Formula, System, Functional, Remark, Saddle-point energy relative to the isolated reactants [eV], Activation barrier from the adsorbed state [eV]
bare Ru(0001), "reaction MoO2Cl2 → MoO2Cl2* (between the inhibitors) at a full inhibitor layer of (dimethylamino)trimethylsilane (bound by SiMe3(NMe2) → SiC5H14N* + ½ H2; 1.9 per nm²), 1.57 nm² cell", optB88-vdW//r2SCAN+rVV10, "not checked against measurements; a lower path may exist; the inhibitors move aside, over an unknown barrier; the top may be a constrained point on the way into the layer", -0.69, 0.29